| compound | symmetry | case | functional | result |
|---|---|---|---|---|
| Zr<sub>2</sub>TaC<sub>2</sub>N | #156 | silicon on the carbon site (SiC) (next to 3 Ta and 3 Zr), substituted fraction x = 1/8 | r²SCAN | unit-cell edge length a 3.307 Å; cell parameter along the c axis 8.041 Å; avg. dopant–NN distance (6 neighbors) 2.486 Å; change in cell volume per atom 4.747 % |
| Cu2SnTe3 | Cm | Ag substituting for Cu, 1 in 10 | GGA-PBEsol | average DOS within approximately ±0.4 eV of the Fermi level 0.234 states/eV per atom |